Calculated properties

According to DFT-PBEsol, Cu2NiAg (space group F-43m) (at 10 GPa) has a calculated band gap of 0.00 eV.